## InAlPSb in P3m1, neutral phosphorus-on-antimony antisite (P(Sb)), 36-atom cell, from the pure elements
r2SCAN results
formation energy: -0.84 eV

## La₃Co₂In₄ in P3, zinc dopant on an indium site (Zn(In)) (next to 3 In and 6 La), 1 in 12
SevenNet-0 (machine-learned potential) results
remark: doubtful: it relaxed to a cell whose proportions differ from the given one's by over 8%
substitution energy: -0.09 eV

## La₃ZnN in R-3c, oxygen dopant on a nitrogen site (O(N)), 1 in 6
SevenNet-l3i5 (machine-learned potential) results
substitution energy: -2.95 eV

## Fe₅Sn (10-10) in P-3m1, 7.1 Å film
PBEsol results
theoretical band gap: 0.00 eV

## BaRhCuSn₂ in F222
PBEsol results
remark: doubtful: it relaxed to a cell whose proportions differ from the given one's by over 8%
density of states within about 0.4 eV of the Fermi level: 0.696 states/eV per atom

## LaAuGe (11-20) in P-6m2, 6.6 Å film
r2SCAN+SOC results
work function: 3.78 eV

## Hf₂RuSi₂ (100) in P4/mbm, 15.6 Å film
r2SCAN results
density of states within about 0.2 eV of the Fermi level: 0.488 states/eV per atom

## In₃GaAs₃Sb in Pmm2, germanium dopant on an arsenic site (Ge(As)) (next to 2 Ga and 2 In), 1 in 12
r2SCAN results
lattice constant a: 4.300 Å
lattice constant b: 8.653 Å
lattice constant c: 6.117 Å
mean distance from the doped site to its 4 nearest neighbours: 2.540 Å
change in volume per atom: -0.177 %